DFT results

Within r2SCAN, Al3Co6CrV2 [Immm, #71] is found to have a density ρ of 7.006 g/cm³, a mean nearest-neighbor separation of 2.454 Å, a lattice constant a of 4.031 Å, a b lattice parameter of 5.724 Å, a unit cell dimension c of 12.09 Å and an avg. distance from Cr to its 8 NNs of 2.505 Å.

rock-salt HfC [Fm-3m] (+1.5% uniaxial strain along [110]) was studied in revTPSS, where its volume per atom equals 12.4 Å³/atom.

Pd5Ti3 [P4/mmm, #123] (+1.6% biaxial strain in (110), no Poisson relaxation) was studied in MEAM (force field) (remark: without LO-TO splitting), where its ω_max(Γ) equals 249 cm-1.

Within PET-MAD-S 1.6 (machine-learned potential), ScSr2 [R-3m, #166] is found to have a volume per atom of 40.2 Å³/atom.

Within PET-OMat-S (machine-learned potential), CoGe4Pd [R-3m, #166] ((0001) biaxial strain, ε = -1%) is found to have a volume per atom of 16.7 Å³/atom.

Within r2SCAN, CdCl2H2O2Zn [P3m1, #156] is found to have a conduction-band effective mass of 0.34 m₀.

AlN2Sc [Pmmn, #59] ([100] axis strained by +3%, remaining dimensions unchanged) was studied in HSE06, where its calculated E_gap equals 2.03 eV.

AlAs3B2 [P3m1, #156] was studied in WC, where its calculated E_gap equals 0.28 eV.

CaF6KSc [P-6, #174] was studied in r2SCAN (remark: without LO-TO splitting), where its ω_max(Γ) equals 442 cm-1.

Within PBEsol, GeHfO4 [Cmmm, #65] is found to have a lowest zone-center optical phonon frequency (negative if imaginary) of 127.8 cm-1, an average ε_∞ of 4.686 and a mean long-wavelength refractive index of 2.165.

NbVN2 [Pmm2] (2 + 2 superlattice) was studied in HSEsol, where its mean density of states in a window of roughly ±0.4 eV centred on E_F equals 0.108 states/eV per atom.

Within PBEsol, BrCl2Rb3 [P-3m1, #164] is found to have a G_VRH of 7.93 GPa, a Young's modulus (Voigt–Reuss–Hill average) of 20.39 GPa, an elastic stiffness coefficient c11 of 25.92 GPa, an elastic stiffness coefficient c12 of 8.91 GPa and an elastic stiffness coefficient c13 of 12.77 GPa.

BaNbO8P2 [C2/m, #12] was studied in PBEsol (remark: doubtful: a missing or small moment may come from starting with too little spin, or none), where its mean density of states in a window of roughly ±0.4 eV centred on E_F equals 0.513 states/eV per atom.

AlMo2 [I4/mmm, #139] was studied in HISS, where its calculated E_gap equals 0.00 eV.

Within HSE12, ZnCd2Al3Bi3Te3 [Cm] is found to have a calculated E_g^dir of 0.938 eV.

Within PBEsol, Pt5V [P4/mmm, #123] (remark: without LO-TO splitting) is found to have an ω_max(Γ) of 293 cm-1.